| compound | system | method | result |
|---|---|---|---|
| reactant complex of the gas-phase protolysis Ni(tmeda)Cl2 + CH3OH → Ni(tmeda)(CH3O)Cl + HCl | triplet; tmeda: tetramethylethylenediamine | ωB97X-D3(BJ) | Ni-Cl internuclear distance for the bond broken in going from reactants to products 2.30 Å; Mayer bond index of the Ni-Cl bond that the reaction cleaves 0.70; H-O internuclear distance for the bond broken in going from reactants to products 0.97 Å; Mayer bond index of the H-O bond that the reaction cleaves 0.91; Ni–O separation for the bond created by the reaction 2.23 Å; Mayer bond order for the nickel–oxygen bond established in the course of the reaction 0.27 |
| gas-phase abstraction reaction of NiCl2 with CH3 to give NiCl and CH3Cl | - | ωB97X-D3(BJ) | Ni–Cl bond distance (reacting bond, first reactant) 2.07 Å; Ni–Cl Mayer bond order in the first reactant (reacting bond) 1.15; q_Hirshfeld(Ni) in the first reactant 0.41 e |
| reactant complex of the gas-phase ligand exchange Ni(tmeda)Cl2 + SiH2Cl2 → NiH(tmeda)Cl + SiHCl3 | triplet; tmeda: tetramethylethylenediamine | ωB97X-D3(BJ) | Ni-Cl internuclear distance for the bond broken in going from reactants to products 2.25 Å; Mayer bond index of the Ni-Cl bond that the reaction cleaves 0.72; Si-H internuclear distance for the bond broken in going from reactants to products 1.47 Å; Mayer bond index of the Si-H bond that the reaction cleaves 0.94; Ni–H separation for the bond created by the reaction 4.08 Å; Mayer bond order for the nickel–hydrogen bond established in the course of the reaction 0.00 |
| the transition state of the gas-phase protolysis Ni(tmeda)Cl2 + HCOOH → Ni(tmeda)(HCOO)Cl + HCl | triplet path; tmeda: tetramethylethylenediamine | ωB97X-D3(BJ) | Ni-Cl distance (breaking bond) 2.83 Å; breaking-bond Ni-Cl MBO 0.22; H-O distance (breaking bond) 1.66 Å; breaking-bond H-O MBO 0.10; forming Ni–O bond length 2.03 Å; forming-bond Ni-O Mayer BO 0.57 |